First-principles data

Calculations on grain-boundary diffusion of N in the Σ9 (114)[1-10] symmetric tilt boundary of bcc Ta with PBEsol (remark: the same calculation in r2SCAN missed its lab check) yield a ΔE for moving the solute from its most stable bulk Ta site to the segregation site (negative = downhill) of -0.56 eV.